When a substrate-free ZrO$_{2}$ film 6 cation layers thick, cut parallel to the (001) plane of the antipolar Pbca crystal (indexed on a 10.1 × 5.3 × 5.1 Å cell, bare, doped with 2 N for O and 1 O vacancy per 53 Å² cell, dopants in the outermost cation layer) is calculated with r²SCAN on r²SCAN+rVV10 geometries (remark: the same calculation in r2SCAN+rVV10 missed its lab check; includes a lasting rearrangement of the host; the doped film is only metastable with the dopants in the middle; includes a rearrangement of a face with the dopants in the middle), the segregation energy relative to the middle of the film (negative if favorable) is -0.481 eV per N. We ran one-shot HSE06 on r²SCAN+rVV10 orbitals and geometries on a slab model of the orthorhombic Pca21 Hf$_{0.5}$Zr$_{0.5}$O$_{2}$ (111) surface (free-standing, 6 cation layers) (polar axis c, Hf and Zr in alternate planes, with 1 × (OH⁻ added on the positive face and H⁺ added on the negative face), doped with 2 N for O and 1 O vacancy per 45 Å² cell, dopants in the outermost cation layer at the polarization's positive face) (remark: the same calculation in r2SCAN+rVV10 missed its lab check; includes a lasting rearrangement of the host) and found that its segregation energy relative to the middle of the film (negative if favorable) is -1.006 eV per N.